compound & symmetry & case & lab value & method & result \\
\hline
orthorhombic BTO & - & uniaxially strained by +3% along [010] & unstrained BaTiO3 (P4mm): electronic permittivity 5.8 (square of refractive index); unstrained BaTiO3 (orthorhombic, Amm2): refractive index 2.395 (at 589 nm, least principal value) & PBEsol & lowest optical phonon frequency at Γ (imaginary shown as negative) 145.2 1/cm; average high-frequency dielectric constant 5.736; n$_{∞}$ (orientational average) 2.395 \\
YGaN2 & I41/amd & on the lattice of YScN2 & - & PET-OMat-S+D3(BJ) (machine-learned potential) & lowest optical phonon frequency at Γ (imaginary shown as negative) -209.4 1/cm \\
Cr1 S2 Se2 W1 & P3m1, trigonal & -2% isotropic strain within the (0001) plane & - & PBE+D3(BJ) & lowest optical phonon frequency at Γ (imaginary shown as negative) 32.76 1/cm \\
Si2GeSn & P3m1 & -1.5% biaxial strain in the (0001) plane & - & PBE & lowest optical phonon frequency at Γ (imaginary shown as negative) 55.06 1/cm \\
Hf1 O6 Pb2 Ti1 & I4mm, tetragonal & - & - & PBEsol & lowest optical phonon frequency at Γ (imaginary shown as negative) -36.21 1/cm; average high-frequency dielectric constant 6.906; n$_{∞}$ (orientational average) 2.628; extraordinary minus ordinary refractive index -0.055 \\
ordered W$_{0.75}$Mo$_{0.25}$O$_{3}$ & P4, tetragonal & +1.5% (001) biaxial strain, out-of-plane dimension fixed & - & PBE & lowest optical phonon frequency at Γ (imaginary shown as negative) -415.3 1/cm \\
Pt1 S4 Sn1 & P$\bar{3}$m1, trigonal & - & - & rev-vdW-DF2 & lowest optical phonon frequency at Γ (imaginary shown as negative) 29.25 1/cm \\
Au1 Lu1 Sn1 & F$\bar{4}$3m, cubic & at 3 GPa & - & PBEsol & lowest optical phonon frequency at Γ (imaginary shown as negative) 145.2 1/cm \\
Al4AsN3 & P-43m & - & - & LDA & lowest optical phonon frequency at Γ (imaginary shown as negative) 194.8 1/cm \\
CdIn2SiO6 & P-6m2 & - & - & MACE-MPA-0 (machine-learned potential) & lowest optical phonon frequency at Γ (imaginary shown as negative) -174.3 1/cm \\
Co2 Mn1 & P$\bar{3}$m1, trigonal & - & - & PET-OMat-S (machine-learned potential) & lowest optical phonon frequency at Γ (imaginary shown as negative) 141.0 1/cm \\
Ag2 As1 Au1 Cl6 & Fm$\bar{3}$m, cubic & - & - & PET-MAD-S 1.6 (machine-learned potential) & lowest optical phonon frequency at Γ (imaginary shown as negative) -115.7 1/cm \\
CuInS2 & P63/mmc & - & - & SevenNet-0 (machine-learned potential) & lowest optical phonon frequency at Γ (imaginary shown as negative) 15.42 1/cm \\
ordered WGe$_{0.5}$Si$_{1.5}$ & I4$_{1}$md, tetragonal & - & - & MACE-MPA-0 (machine-learned potential) & lowest optical phonon frequency at Γ (imaginary shown as negative) 111.4 1/cm \\
ordered GeS$_{0.25}$Se$_{0.75}$ & P4/mmm, tetragonal & - & - & vdW-DF & lowest optical phonon frequency at Γ (imaginary shown as negative) -148.6 1/cm \\
epsilon-iron monosilicide & P2$_{1}$3, cubic & - & - & r2SCAN & lowest optical phonon frequency at Γ (imaginary shown as negative) 232.9 1/cm \\
rutile (titanium dioxide) & - & +3% isotropic strain within the (100) plane & - & PBE & lowest optical phonon frequency at Γ (imaginary shown as negative) -187.9 1/cm \\
Hg2 La1 & P6/mmm, hexagonal & -3% (0001) biaxial strain, out-of-plane dimension fixed & - & r2SCAN & lowest optical phonon frequency at Γ (imaginary shown as negative) 46.29 1/cm \\
O4 Ti1 V1 & I$\bar{4}$m2, tetragonal & - & - & PET-OMat-S (machine-learned potential) & lowest optical phonon frequency at Γ (imaginary shown as negative) 89.99 1/cm \\
ordered In$_{0.5}$Al$_{0.5}$N & P3m1, trigonal & +1.6% isotropic strain within the (0001) plane & - & CHGNet 0.3.0+D3(BJ) (machine-learned potential) & lowest optical phonon frequency at Γ (imaginary shown as negative) 125.0 1/cm \\
O4 Sb1 Ta1 & Cmmm, orthorhombic & - & - & CHGNet 0.3.0 (machine-learned potential) & lowest optical phonon frequency at Γ (imaginary shown as negative) -55.00 1/cm \\
Ca1 In1 P2 Rb1 & P$\bar{4}$m2, tetragonal & +2.4% (001) biaxial strain, out-of-plane dimension fixed & - & PBEsol & lowest optical phonon frequency at Γ (imaginary shown as negative) 41.36 1/cm \\
MoSi3C4 & P3m1 & - & - & MACE-MPA-0 (machine-learned potential) & lowest optical phonon frequency at Γ (imaginary shown as negative) 96.31 1/cm \\
In3 N8 V3 & P$\bar{6}$, hexagonal & - & - & PET-OMat-S (machine-learned potential) & lowest optical phonon frequency at Γ (imaginary shown as negative) -151.6 1/cm \\